We ran r²SCAN + Boltzmann transport on fcc Ir(100) capped with a thin melt-quenched SiOCH layer (overlayer of 47 atoms/nm², configurational average (n = 2), 118 Å² surface supercell) (remark: this method missed its lab check; a learned potential made the layer) and found that its diffuse scattering fraction 1 - p (0 for specular scattering) is 0.614 and its surface-scattering contribution to the resistivity–thickness product per surface, thick-film limit is 4.55 μΩ cm nm.
When hcp Ru(11-20) with 7.5 O atoms per nm², deposited at random and annealed (mean of 2 samples, 80 Å² surface cell) is calculated with LAK + Boltzmann transport (remark: the same calculation in r2SCAN missed its lab check), the diffuse scattering fraction 1 - p (0 for specular scattering) is 0.830, the thickness-normalized surface resistivity contribution, Δρ·t per surface, thick film, current-direction average is 6.37 μΩ cm nm, the surface-scattering contribution to the resistivity–thickness product per surface, thick-film limit, current along [0001] is 3.49 μΩ cm nm and the surface-scattering contribution to the resistivity–thickness product per surface, thick-film limit, current along [1$\bar{1}$00] is 9.25 μΩ cm nm.
When melt-quenched Al$_{2}$O$_{3}$ thin film on bcc Mo(100) (overlayer of 50 atoms/nm², configurational average (n = 2), 159 Å² surface supercell) is calculated with PBEsol + Boltzmann transport (remark: the same calculation in r2SCAN missed its lab check; a learned potential made the layer; the bare face reconstructs in this cell), the diffuse scattering fraction 1 - p (0 for specular scattering) is 0.834 and the surface-scattering contribution to the resistivity–thickness product per surface, thick-film limit is 10.22 μΩ cm nm.
We ran PBEsol + SOC + Boltzmann transport on Ti/Ir(100) (fcc) with one Ti adatom per cell (A = 118 Å² per surface cell) (remark: the same calculation in r2SCAN missed its lab check) and found that its diffuse scattering fraction 1 - p (0 for specular scattering) is 0.455, its surface-scattering contribution to the resistivity–thickness product per surface, thick-film limit is 3.50 μΩ cm nm, its diffuse surface scattering cross section per defect is 22.0 Å² and its added resistivity × thickness versus the clean surface, scaled to one defect per nm² is 1.69 μΩ cm nm.
We ran PBEsol + Boltzmann transport on Pmmn Cu3Al(100) with one adsorbed F atom per cell (92 Å² surface cell, with the a axis shorter than b) (remark: the same calculation in r2SCAN missed its lab check on pure metals) and found that its diffuse scattering fraction 1 - p (0 for specular scattering) is 0.240, its thickness-normalized surface resistivity contribution, Δρ·t per surface, thick film, current-direction average is 3.87 μΩ cm nm, its surface-scattering contribution to the resistivity–thickness product per surface, thick-film limit, current along [001] is 3.64 μΩ cm nm, its surface-scattering contribution to the resistivity–thickness product per surface, thick-film limit, current along [010] is 4.10 μΩ cm nm, its diffuse surface scattering cross section per defect is 12.8 Å² and its added resistivity × thickness versus the clean surface, scaled to one defect per nm² is 2.07 μΩ cm nm.
When bcc Mo(100) surface with one H adatom per surface cell (A = 159 Å² per surface cell) is calculated with PBEsol + Boltzmann transport (remark: the same calculation in r2SCAN missed its lab check; the bare face reconstructs in this cell), the diffuse scattering fraction 1 - p (0 for specular scattering) is 0.658, the surface-scattering contribution to the resistivity–thickness product per surface, thick-film limit is 8.06 μΩ cm nm, the diffuse surface scattering cross section per defect is 5.8 Å² and the added resistivity × thickness versus the clean surface, scaled to one defect per nm² is 0.72 μΩ cm nm.
When Al/Pd-terminated B20 PdAl(210) with a flat, clean surface (cut with its top layer 0.21 Å above the next (Al/Pd) layer, primitive surface cell) is calculated with r²SCAN + Boltzmann transport (remark: this method missed its lab check on pure metals; leaves out conduction by topological surface states), the diffuse scattering fraction 1 - p (0 for specular scattering) is 0.637, the thickness-normalized surface resistivity contribution, Δρ·t per surface, thick film, current-direction average is 21.73 μΩ cm nm, the surface-scattering contribution to the resistivity–thickness product per surface, thick-film limit, current along [001] is 18.91 μΩ cm nm, the surface-scattering contribution to the resistivity–thickness product per surface, thick-film limit, current along [1$\bar{2}$0] is 24.61 μΩ cm nm, the surface diffuseness 1 − p of the unrelaxed structure (0 = fully specular) is 0.651 and the excess resistivity × film thickness per surface, thick-film limit, assuming completely diffuse surface scattering is 34.12 μΩ cm nm.
When MnP-type PtSi(010) with one H adatom per surface cell (A = 134 Å² per surface cell) is calculated with PBEsol + Boltzmann transport (remark: the same calculation in r2SCAN missed its lab check on pure metals), the diffuse scattering fraction 1 - p (0 for specular scattering) is 0.545, the thickness-normalized surface resistivity contribution, Δρ·t per surface, thick film, current-direction average is 16.30 μΩ cm nm, the surface-scattering contribution to the resistivity–thickness product per surface, thick-film limit, current along [100] is 18.03 μΩ cm nm, the surface-scattering contribution to the resistivity–thickness product per surface, thick-film limit, current along [001] is 14.65 μΩ cm nm, the diffuse surface scattering cross section per defect is 33.7 Å² and the added resistivity × thickness versus the clean surface, scaled to one defect per nm² is 10.08 μΩ cm nm.
We ran r²SCAN + Boltzmann transport on MnP-type PdSi(010) roughened by a half-monolayer strip of its own atoms between two straight steps (steps about 12.3 Å apart, 137 Å² surface cell) (remark: this method missed its lab check on pure metals) and found that its diffuse scattering fraction 1 - p (0 for specular scattering) is 0.757, its thickness-normalized surface resistivity contribution, Δρ·t per surface, thick film, current-direction average is 17.40 μΩ cm nm, its surface-induced resistivity increment times thickness, Δρ$_{s}$·d, per surface (thick film, step-parallel transport along [100]) is 10.60 μΩ cm nm and its surface-scattering resistivity × thickness per surface of a thick film, for transport across the steps along [001] is 24.06 μΩ cm nm.
We ran PBEsol + Boltzmann transport on P21/m AuAl(010) roughened by 0.5 monolayer of its own atoms on random lattice sites (mean of 2 samples, 160 Å² surface cell, cell with β = 92°) (remark: the same calculation in r2SCAN missed its lab check on pure metals; a wider cell would probably scatter more) and found that its diffuse scattering fraction 1 - p (0 for specular scattering) is 0.719, its thickness-normalized surface resistivity contribution, Δρ·t per surface, thick film, current-direction average is 14.44 μΩ cm nm, its surface-scattering contribution to the resistivity–thickness product per surface, thick-film limit, current along [100] is 18.27 μΩ cm nm and its added resistivity times thickness per surface of a thick film (current perpendicular to [100]) is 10.58 μΩ cm nm.
We ran PBEsol + Boltzmann transport on clean TiSi(010) surface (FeB-type structure) (smallest surface unit cell) (remark: the same calculation in r2SCAN missed its lab check on pure metals) and found that its diffuse scattering fraction 1 - p (0 for specular scattering) is 0.373, its thickness-normalized surface resistivity contribution, Δρ·t per surface, thick film, current-direction average is 22.14 μΩ cm nm, its surface-scattering contribution to the resistivity–thickness product per surface, thick-film limit, current along [001] is 26.19 μΩ cm nm, its surface-scattering contribution to the resistivity–thickness product per surface, thick-film limit, current along [100] is 18.12 μΩ cm nm, its surface diffuseness 1 − p of the unrelaxed structure (0 = fully specular) is 0.365 and its excess resistivity × film thickness per surface, thick-film limit, assuming completely diffuse surface scattering is 59.31 μΩ cm nm.
When thin melt-quenched SiC liner on CsCl-type RhAl(110) (overlayer of 44 atoms/nm², configurational average (n = 2), 100 Å² surface supercell) is calculated with LAK + Boltzmann transport (remark: the same calculation in r2SCAN missed its lab check on pure metals; a learned potential made the layer; a wider cell would probably scatter more), the diffuse scattering fraction 1 - p (0 for specular scattering) is 0.628, the thickness-normalized surface resistivity contribution, Δρ·t per surface, thick film, current-direction average is 18.38 μΩ cm nm, the surface-scattering contribution to the resistivity–thickness product per surface, thick-film limit, current along [001] is 23.22 μΩ cm nm and the surface-scattering contribution to the resistivity–thickness product per surface, thick-film limit, current along [1$\bar{1}$0] is 13.62 μΩ cm nm.